Calculated properties

| crystal | symmetry | case | theory | remark | result |
|---|---|---|---|---|---|
| one Au atom on free-standing monolayer 1H-MoS2 with one Mo vacancy | - | - | RPBE on r²SCAN+rVV10 geometries | the same calculation in r2SCAN+rVV10 missed its lab check | binding energy at the most stable site, relative to the free atom (positive = bound) 2.41 eV; saddle-point energy for permeation relative to the free atom -2.35 eV; energy at the most stable site relative to an adatom on the pristine sheet -2.08 eV; ΔE_TS for passing through the sheet (ref. adatom on pristine sheet) -2.02 eV |
| one Li atom on substrate-free monolayer 1H-MoSe2 with a Mo-centred vacancy complex that includes all six Se neighbours, three from each face | - | - | rev-vdW-DF2 on r²SCAN+rVV10 geometries | the same calculation in r2SCAN+rVV10 missed its lab check; the empty opening is metastable | binding energy at the most stable site, relative to the free atom (positive = bound) 3.12 eV; energy at the most stable site relative to an adatom on the pristine sheet -1.72 eV |
| single Cs adatom on freestanding graphene with a four-atom hole (one C and its three neighbours) passivated by one H per rim atom (6 rim atoms) | - | - | r²SCAN+rVV10 | this method missed its lab check | binding energy at the most stable site, relative to the free atom (positive = bound) 2.23 eV; saddle-point energy for permeation relative to the free atom 1.01 eV; relative energy of the deepest site (zero: Cs atom in its bulk) -1.45 eV; ΔE_TS for passing through the sheet (ref. bulk Cs) 1.79 eV; energy at the most stable site relative to an adatom on the pristine sheet -0.48 eV; ΔE_TS for passing through the sheet (ref. adatom on pristine sheet) 2.76 eV |
| CuAl2 | I4/mcm | C-C pair (interstitial C), θ phase structure, 96-site supercell | RPBE on rescaled r²SCAN geometries | not checked against measurements | binding energy of the lowest-energy configuration found (positive = attractive) 0.402 eV |
| one Pt atom on free-standing monolayer GaSe with one Se vacancy in the upper face | - | - | r²SCAN+rVV10 | this method missed its lab check | binding energy at the most stable site, relative to the free atom (positive = bound) 7.48 eV; relative energy of the deepest site (zero: Pt atom in its bulk) -1.37 eV |
| Mn single atom on free-standing graphene with a V_C defect whose 3 nearest-neighbour atoms are substituted by N | - | - | r²SCAN+rVV10 | this method missed its lab check | binding energy at the most stable site, relative to the free atom (positive = bound) 4.24 eV; saddle-point energy for permeation relative to the free atom -1.78 eV; relative energy of the deepest site (zero: Mn atom in its bulk) -0.79 eV; ΔE_TS for passing through the sheet (ref. bulk Mn) 1.67 eV; energy at the most stable site relative to an adatom on the pristine sheet -3.83 eV; ΔE_TS for passing through the sheet (ref. adatom on pristine sheet) -1.37 eV |
| one Ir atom on free-standing intact monolayer h-BN under 2% biaxial tension | - | - | r²SCAN+rVV10 | this method missed its lab check | binding energy at the most stable site, relative to the free atom (positive = bound) 1.19 eV; saddle-point energy for permeation relative to the free atom 3.20 eV; relative energy of the deepest site (zero: Ir atom in its bulk) 6.40 eV; ΔE_TS for passing through the sheet (ref. bulk Ir) 10.78 eV |
| single Sn atom on freestanding 1H-MoS2 monolayer with one S vacancy in the top S layer | - | - | r²SCAN+rVV10 | this method missed its lab check | binding energy at the most stable site, relative to the free atom (positive = bound) 3.44 eV; saddle-point energy for permeation relative to the free atom 3.68 eV; relative energy of the deepest site (zero: Sn atom in its bulk) -0.05 eV; ΔE_TS for passing through the sheet (ref. bulk Sn) 7.08 eV; energy at the most stable site relative to an adatom on the pristine sheet -2.25 eV; ΔE_TS for passing through the sheet (ref. adatom on pristine sheet) 4.87 eV |
| one W atom on a free-standing 1H-MoS2 sheet with an isolated Mo vacancy | - | - | HSE06+rVV10 on r²SCAN+rVV10 geometries | the same calculation in r2SCAN+rVV10 missed its lab check | binding energy at the most stable site, relative to the free atom (positive = bound) 16.60 eV; energy at the most stable site relative to an adatom on the pristine sheet -14.76 eV |
| single Pd atom on a freestanding hexagonal-phase SiO2 bilayer, pristine | - | - | RPBE on r²SCAN+rVV10 geometries | the same calculation in r2SCAN+rVV10 missed its lab check | binding energy at the most stable site, relative to the free atom (positive = bound) -0.15 eV |
| single Co atom on S-deficient freestanding monolayer 1T-ZrS2, one S atom removed from the top surface | - | - | rev-vdW-DF2 on r²SCAN+rVV10 geometries | the same calculation in r2SCAN+rVV10 missed its lab check | binding energy at the most stable site, relative to the free atom (positive = bound) 5.00 eV; saddle-point energy for permeation relative to the free atom -2.61 eV; energy at the most stable site relative to an adatom on the pristine sheet -0.96 eV; ΔE_TS for passing through the sheet (ref. adatom on pristine sheet) 1.43 eV |
| Hf adatom on free-standing 1T-phase PtSe2 monolayer with a single Pt monovacancy | - | - | HSE06+rVV10 on r²SCAN+rVV10 geometries | the same calculation in r2SCAN+rVV10 missed its lab check; may not be converged; the atom pulls one of the sheet's from its place; a much deeper state that heals the lattice may be missing | binding energy at the most stable site, relative to the free atom (positive = bound) 13.26 eV |
| cubic copper (Cu) | Fm-3m | interstitial-substitutional B-S pair (S on the Cu site), pair at 1.83 Å in a cell of 108 lattice sites, no bridging host atoms, 4 Cu in the first shell of B | r²SCAN | not checked against measurements; the lone B has another site of nearly the same energy | binding energy (positive for attraction) 0.511 eV |
| cubic aluminium (Al) | Fm-3m | F-N complex (off-center substitutional F at the Al site, interstitial N), 108-site supercell, pair separation 2.69 Å, 1 common host neighbor, F coordinated by 3 Al and N by 4 Al | r²SCAN | not checked against measurements; may include binding to the vacancy beside F; the interaction reaches far, so further shells and periodic images may matter | binding energy (positive for attraction) 0.383 eV |
| individual Pd atom on a free-standing 1H-TaS2 monolayer in which O occupies one S site of the upper S plane | - | - | r²SCAN+rVV10 on rev-vdW-DF2 geometries | this method missed its lab check; noisy, as this method makes the sheet falsely magnetic | binding energy at the most stable site, relative to the free atom (positive = bound) 3.25 eV; saddle-point energy for permeation relative to the free atom -0.36 eV; energy at the most stable site relative to an adatom on the pristine sheet -0.11 eV; ΔE_TS for passing through the sheet (ref. adatom on pristine sheet) 2.78 eV |
| single Cu adatom on freestanding graphene with a four-atom hole (one C and its three neighbours) passivated by one H per rim atom (6 rim atoms) | - | - | r²SCAN+rVV10 | this method missed its lab check | binding energy at the most stable site, relative to the free atom (positive = bound) 1.67 eV; saddle-point energy for permeation relative to the free atom -0.68 eV; relative energy of the deepest site (zero: Cu atom in its bulk) 2.47 eV; ΔE_TS for passing through the sheet (ref. bulk Cu) 3.45 eV; energy at the most stable site relative to an adatom on the pristine sheet -1.04 eV; ΔE_TS for passing through the sheet (ref. adatom on pristine sheet) -0.06 eV |
| one Ta atom on suspended single-layer 1H-NbS2 with two vertically aligned S vacancies, one per face | - | - | r²SCAN+rVV10 on rev-vdW-DF2 geometries | this method missed its lab check; includes a lasting relaxation of the sheet; noisy, as this method makes the sheet falsely magnetic | binding energy at the most stable site, relative to the free atom (positive = bound) 7.84 eV; saddle-point energy for permeation relative to the free atom -6.01 eV; energy at the most stable site relative to an adatom on the pristine sheet -0.41 eV; ΔE_TS for passing through the sheet (ref. adatom on pristine sheet) 1.42 eV |
| Y adatom on free-standing 1T-phase PtSe2 monolayer with a single Pt monovacancy | - | - | HSE06+rVV10 on r²SCAN+rVV10 geometries | the same calculation in r2SCAN+rVV10 missed its lab check; the atom pulls one of the sheet's from its place; a much deeper state that heals the lattice may be missing; a lower state that displaces an atom of the sheet isn't counted | binding energy at the most stable site, relative to the free atom (positive = bound) 9.53 eV; energy at the most stable site relative to an adatom on the pristine sheet -4.77 eV |
| single Ni atom on S-deficient freestanding monolayer 1T-ZrS2, one S atom removed from the top surface | - | - | RPBE on r²SCAN+rVV10 geometries | the same calculation in r2SCAN+rVV10 missed its lab check | binding energy at the most stable site, relative to the free atom (positive = bound) 4.15 eV; saddle-point energy for permeation relative to the free atom -1.96 eV; energy at the most stable site relative to an adatom on the pristine sheet -0.18 eV; ΔE_TS for passing through the sheet (ref. adatom on pristine sheet) 2.00 eV |
| one Ga atom on free-standing monolayer 1T-TiS2 with one S vacancy in the upper face | - | - | rev-vdW-DF2 on r²SCAN+rVV10 geometries | the same calculation in r2SCAN+rVV10 missed its lab check | binding energy at the most stable site, relative to the free atom (positive = bound) 2.87 eV; saddle-point energy for permeation relative to the free atom -0.52 eV; energy at the most stable site relative to an adatom on the pristine sheet 0.07 eV; ΔE_TS for passing through the sheet (ref. adatom on pristine sheet) 2.43 eV |
| one Ir atom on free-standing monolayer 1H-MoS2 with Re in place of one Mo | - | - | RPBE on r²SCAN+rVV10 geometries | the same calculation in r2SCAN+rVV10 missed its lab check | binding energy at the most stable site, relative to the free atom (positive = bound) 3.65 eV; saddle-point energy for permeation relative to the free atom 0.05 eV; energy at the most stable site relative to an adatom on the pristine sheet -1.20 eV; ΔE_TS for passing through the sheet (ref. adatom on pristine sheet) 2.49 eV |
| one Ag atom on free-standing graphene with a divacancy rebuilt as three pentagons and three heptagons | - | - | r²SCAN+rVV10 | this method missed its lab check | binding energy at the most stable site, relative to the free atom (positive = bound) 1.00 eV; saddle-point energy for permeation relative to the free atom 4.89 eV; relative energy of the deepest site (zero: Ag atom in its bulk) 2.17 eV; ΔE_TS for passing through the sheet (ref. bulk Ag) 8.06 eV; energy at the most stable site relative to an adatom on the pristine sheet -0.72 eV; ΔE_TS for passing through the sheet (ref. adatom on pristine sheet) 5.17 eV |
| one Na atom on free-standing intact monolayer h-BN under 6% biaxial tension | - | - | r²SCAN+rVV10 | this method missed its lab check | binding energy at the most stable site, relative to the free atom (positive = bound) 0.14 eV; saddle-point energy for permeation relative to the free atom 6.53 eV; relative energy of the deepest site (zero: Na atom in its bulk) 0.99 eV; ΔE_TS for passing through the sheet (ref. bulk Na) 7.67 eV |
| single Ga adatom on suspended graphene containing a H-passivated divacancy, one H on each of its 4 edge atoms | - | - | r²SCAN+rVV10 | this method missed its lab check | binding energy at the most stable site, relative to the free atom (positive = bound) 1.20 eV; saddle-point energy for permeation relative to the free atom 0.77 eV; relative energy of the deepest site (zero: Ga atom in its bulk) 1.83 eV; ΔE_TS for passing through the sheet (ref. bulk Ga) 3.80 eV; energy at the most stable site relative to an adatom on the pristine sheet -0.22 eV; ΔE_TS for passing through the sheet (ref. adatom on pristine sheet) 1.75 eV |